Simulation summary

Si, B_{Si}–Sb_{Si} complex, charge 0, atom: Si with 3 Si at 2.34 to 2.35 Å and 1 Sb at 2.58 Å, 2.6 Å from the defect; HSE06 ΔSCF on r2SCAN geometries (remark: such values missed their lab check; one k-point can split like atoms by about 0.3 eV; the frozen core may make Si's shifts 10 to 20% too large); Si 2p core-level binding energy shift from the defect-free crystal 0.26 eV
gaseous Fe(C2Me2)(CO)3, name: (2-butyne)tricarbonyliron; B2GP-PLYP-D3(BJ)//ωB97X-D3(BJ) (remark: not checked against measurements; a ground state's spin is unsure); adiabatic ionization energy (AIE) 8.51 eV
gaseous Ta(OH)3⁻, doublet, anion of: trihydroxotantalum; ωB97X-D3(BJ) (remark: the ion is at best metastable); ZPE 0.985 eV; lowest harmonic vibrational frequency 65 1/cm; highest normal-mode frequency (harmonic) 3760 1/cm
aqueous conversion of [CaCl(H2O)6]⁺ (pentagonal bipyramidal, singlet) to [CaCl(H2O)5]⁺ (octahedral, singlet), balanced by liquid water; r2SCAN-D4/SMD//B3LYP-D4 with no outer waters (remark: not checked against measurements); standard-state Gibbs free energy change (25 °C) -1.3 kJ mol⁻¹